First-principles data

At the r²SCAN level, Mn2Rh3Ge [P-3m1] shows a calculated Eg of 0.00 eV.
At the vdW-DF3-opt1 level, LaAl [Cmcm] shows a density of states within about 0.4 eV of the Fermi energy of 0.728 states/eV per atom.
According to r²SCAN, Ca2NbN3 (001) [C2/c] (5.3 Å thick) has an electron affinity χ of 1.36 eV.
According to HSE, the Cr_V defect in ZrV4Mo [F-43m] (1 in every 16 substituted) has a density of states within about 0.4 eV of the Fermi energy of 0.873 states/eV per atom.
At the rev-vdW-DF2 level, the neutral V_In defect (6-fold site) in a sheet of In3Se4 (in the indium-rich limit, using a cell of 28 atoms) (remark: doubtful: it includes the strain energy of another functional's geometry) shows an E_form of 1.06 eV.
At the LDA level, Hf3TaRh2 [P4/mmm] (remark: doubtful: it includes the strain energy of another functional's geometry) shows a formation energy per atom of -0.57 eV/atom.
According to HSE03, the (110) surface of Ti4IrCu [P4/mmm] (6.4 Å film) has a density of states within about 0.2 eV of the Fermi energy of 0.790 states/eV per atom.
According to OFR2, the neutral V_Sc defect (12-fold site) in Sc4CSe3 [Cmmm] (32-atom supercell, elemental reference states) (remark: doubtful: it includes the strain energy of another functional's geometry) has an E_form of 1.96 eV.